Ba3N2(CN2)2 (C2/m)
functional: r2SCANh
calculated E_gap: 1.2 eV

rubidium tetrachloroplatinate (P4/mmm)
functional: r2SCAN+rVV10
ΔHf: -1.6 eV atom⁻¹

Ba2BiFeO6 (Fm-3m), double counting: following, kelvin: 600
functional: PBEsol+DMFT at 600 K
percentage of magnetic-ion-derived states at the poorer edge of the DMFT gap Eg, reported as 0 if Eg is zero or set by a wide band: 0.0 %

rubidium aluminium sulfate (P-3m1)
functional: r²SCAN
V/N: 14 Å^3/atom